DFT results

When the AlPO4 (1 0 0) surface [No. 82] (7.6-Å-thick slab) is calculated with DFT (PBEsol), the surface energy is 1.09 J/m2.

When the K3BrI2 (10-10) surface [No. 164] (8.6-Å-thick slab) is calculated with DFT (PBE), the surface energy is 0.22 J/m2.

When the AlGa5As6 (0 1 0) surface [No. 8] (6.1-Å-thick slab) is calculated with DFT (r2SCAN) (remark: doubtful: it includes the strain energy of another functional's geometry), the surface energy is 0.76 J/m2.

We ran PET-OMAD-S (machine-learned potential) on the WGeSi (1 0 0) surface [No. 12] (16.0-Å-thick slab) and found that its surface energy is 1.98 J/m2.

We ran PET-OMat-S (machine-learned potential) on the (11-20) surface of TiCuAl3 [P3m1] (8.3 Å film) and found that its surface energy is 1.25 J/m2.

We ran DFT (PBEsol) on the TiFe3Co2 (1 0 0) surface [No. 65] (8.0-Å-thick slab) (remark: doubtful: it includes the strain energy of another functional's geometry) and found that its surface energy is 2.61 J/m2.

We ran DFT (PBEsol) on the NbZrN2 (11-20) surface [No. 187] (6.1-Å-thick slab) and found that its surface energy is 2.65 J/m2.

When the (100) surface of Cd3SeS2 [Imm2] (4.2 Å film) is calculated with PET-OMat-S (machine-learned potential), the surface energy is 0.26 J/m2.

We ran DFT (PBEsol) on the (001) surface of SrSi2 [P4332] (9.7 Å film) and found that its surface energy is 0.96 J/m2.

When the O'3-NaNiO2 (1 0 0) surface (10.0-Å-thick slab) is calculated with DFT (r2SCAN), the surface energy is 1.27 J/m2.

When the Cu3Au-type TiZn3 (1 1 1) surface (4.5-Å-thick slab) is calculated with revPBE, the surface energy is 1.40 J/m2.

We ran DFT (r2SCAN) on the In4P2AsSb (0 1 0) surface [No. 8] (10.9-Å-thick slab) (remark: doubtful: it includes the strain energy of another functional's geometry) and found that its surface energy is 0.56 J/m2.

When the AuIn (1 1 0) surface [No. 123] (5.3-Å-thick slab) is calculated with DFT (r2SCAN) (remark: doubtful: it includes the strain energy of another functional's geometry), the surface energy is 0.47 J/m2.

When the ZrTi7N4 (0 1 0) surface [No. 38] (10.5-Å-thick slab) is calculated with DFT (PBE), the surface energy is 2.26 J/m2.

We ran DFT (PBEsol) on the A-type La2O3 (0001) surface (12.1-Å-thick slab) and found that its surface energy is 0.77 J/m2.

We ran DFT (LDA) on the (100) surface of La4N2S3 [Pnnm] (13.6 Å film) (remark: doubtful: it includes the strain energy of another functional's geometry) and found that its surface energy is 1.25 J/m2.